Simulation summary

monolayer MoS$_{2}$, one impact of a neutral 25 eV Ne atom, impacting along the normal, in-plane distances 1.44 Å and 1.89 Å from two uppermost S atoms, at 0 K by PBEsol molecular dynamics (remark: not checked against measurements; one trajectory, not a mean) -> residual broken-bond count in the slab 0.00
initially bare TiN(100), after adding 8.4 O per nm², one impact of a neutral 25 eV Ar atom, incident along the normal, on a line that passes 1.91 Å from O 0.2 Å above the top and 0.89 Å from N 2.0 Å below the top, slab at 0 K by r²SCAN molecular dynamics (remark: not checked against measurements; one trajectory, not a mean) -> number of slab bonds broken and not re-formed between the remaining atoms after relaxation 3, number of new bonds in the slab between the atoms that remain, after relaxing 4
fluorinated monoclinic HfO2(-111), with 18.3 F per nm², one impact of a neutral 75 eV Ar atom, incident along the normal, aimed at a point 0.1 Å from the highest atom, which is F, on a line that passes 0.08 Å from F 1.8 Å above the top and 0.69 Å from Hf at the top, slab at 0 K by RPBE molecular dynamics (remark: not checked against measurements; the slab relaxed to another structure in this functional; one trajectory, not a mean) -> number of slab bonds broken and not re-formed between the remaining atoms after relaxation 28, number of new bonds in the slab between the atoms that remain, after relaxing 14
initially clean buckled-dimer Si(100)-p(2×2) with 13.5 F atoms added per nm², one impact of a neutral 15 eV Ar atom, incident at 0° to the surface normal, trajectory 0.72 Å from F (height 1.0 Å above the top) and 1.81 Å from Si (depth 0.2 Å below the top), 0 K slab by r²SCAN molecular dynamics (remark: not checked against measurements; one trajectory, not a mean) -> number of slab bonds broken and not re-formed between the remaining atoms after relaxation 3, number of new bonds in the slab between the atoms that remain, after relaxing 2
uncovered MgO(100) substrate, one impact of a neutral 25 eV Ar atom, at normal incidence, aiming point 0.1 Å from the highest-lying atom (O), impact line 0.09 Å from top O and 0.10 Å from Mg 2.1 Å deeper than the top, slab temperature 0 K by r²SCAN molecular dynamics (remark: not checked against measurements; one trajectory, not a mean) -> residual broken-bond count in the slab 0.00
amorphous SiO$_{2}$ bearing F, in a rearranged configuration, one impact of a neutral 25 eV Xe atom, normal incidence, impact line 0.56 Å from a F atom 1.4 Å below the top and 0.92 Å from a Si atom 2.3 Å below the top, slab at 0 K by r²SCAN molecular dynamics (remark: not checked against measurements; the slab is thin for this impact; one trajectory, not a mean; a learned potential made the glass) -> number of slab bonds broken and not re-formed between the remaining atoms after relaxation 1, number of new bonds in the slab between the atoms that remain, after relaxing 2